Simulation summary

At the r²SCAN ΔSCF on r²SCAN+rVV10 geometries level, a surface Co atom (bonded to 7 Si, and to N of the adsorbate; 0.2 Å below the adsorbate-free surface's top heavy atom) beside intact adsorbed N2 on bare CoSi₂(111) slab whose topmost trilayer is Si–Co–Si (adsorbed at a surface density of 0.91 × 10¹⁴ per cm²) (remark: its lab check passed, but had no case like this) shows an EB(Co 2p3/2) − EB(substrate Co 2p3/2) of 0.11 eV, an initial-state component of the Co 2p3/2 binding energy shift with respect to the substrate line of 0.30 eV and a relaxation contribution to the Co 2p3/2 chemical shift with respect to the substrate peak of -0.19 eV. At the RPBE ΔSCF on r²SCAN+rVV10 geometries level, a surface Co atom (bonded to 9 Co, and to 2 C and Mo of the adsorbate; 0.1 Å above the adsorbate-free surface's top heavy atom) beside reacted Mo(CO)6 (split into C5MoO5 (on Co) and CO (on Co)) on bare Co(0001) (coverage 1.19 per nm²) (remark: its lab check passed, but had no case like this; other products may be lower; about the mean of a spin-split line) shows an EB(Co 2p3/2) − EB(substrate Co 2p3/2) of -0.07 eV.